First-principles data

initially bare Ru(0001), after adsorbing 11.9 O per nm², removal of one surface atom as RuO3(g), 0.76 nm² cell
functional: rev-vdW-DF2//r2SCAN+rVV10
remark: not checked against measurements; an upper bound
E_removal (easiest site found, any ligands from the surface): 6.91 eV

Si(100)-(2×1) passivated with one H per dimer atom, in which 5.1 H/nm² have been swapped for F, removal of one surface atom as SiF2(g), surface area of 1.18 nm² per cell
functional: HSE06//r2SCAN+rVV10
remark: not checked against measurements; an upper bound
E_removal (easiest site found, any ligands from the surface): 4.73 eV

Mo(100) slab, initially bare, with S surface coverage of 15.2 atoms per square nanometre, removal of one surface atom as Mo(g), surface area of 0.79 nm² per cell
functional: r2SCAN+rVV10
remark: not checked against measurements; a rebuilt layer, which a real surface needn't reach; an upper bound; r2SCAN+rVV10's magnetism here may be an artefact
E_removal (easiest site found, any ligands from the surface): 7.13 eV

Si0.5Ge0.5(100)-(2×1), with one H on each dimer atom, after replacing 4.9 H per nm² by F, removal of one surface atom as SiF4(g), 1.23 nm² cell
functional: HSE06//r2SCAN+rVV10
remark: not checked against measurements; a rebuilt layer, which a real surface needn't reach; an upper bound; one random arrangement of the alloy
E_removal (easiest site found, any ligands from the surface): 1.90 eV

surface obtained by adsorbing 15.1 HF per nm² on bare a-HfO2, removal of one surface atom as H2O(g), surface area of 1.20 nm² per cell
functional: rev-vdW-DF2//r2SCAN+rVV10
remark: not checked against measurements; a rebuilt layer, which a real surface needn't reach; an upper bound; one patch of a glass that a learned potential made
E_removal (easiest site found, any ligands from the surface): 0.80 eV

H-covered diamond(100) at 7.9 H atoms/nm², starting from the clean (2×1) symmetric-dimer surface, removal of one surface atom as CH4(g), surface area of 1.01 nm² per cell
functional: r2SCAN+rVV10
remark: not checked against measurements; an upper bound; r2SCAN+rVV10's magnetism here may be an artefact
E_removal (easiest site found, any ligands from the surface): 9.46 eV

fluorinated monoclinic ZrO2 (001) surface with 7.5 F in bridging sites per nm², after 5.6 HF per nm² adsorbed, removal of one surface atom as ZrF4(g), surface area of 1.07 nm² per cell
functional: r2SCAN+rVV10
remark: not checked against measurements; a rebuilt layer, which a real surface needn't reach; an upper bound
E_removal (easiest site found, any ligands from the surface): 4.37 eV

initially bare Al(111), after adsorbing 21.8 F per nm², removal of one surface atom as AlF(g), 0.83 nm² cell
functional: RPBE//r2SCAN+rVV10
remark: not checked against measurements; a rebuilt layer, which a real surface needn't reach; an upper bound
E_removal (easiest site found, any ligands from the surface): 2.46 eV